{"compound": "an As dangling bond (backed by one Al, one Ga and one In) near the interface of Al2O3 on As-terminated In0.5Ga0.5As(001)", "system": "1.1 Å into the In0.5Ga0.5As from interface 1, the upper As-terminated (001) face of In0.5Ga0.5As against Al2O3", "method": "HSE", "remark": "one site in one model; this method missed its lab check", "isotropic As-75 hyperfine coupling of the atom with the most spin (charge state 0) [MHz]": 414.7}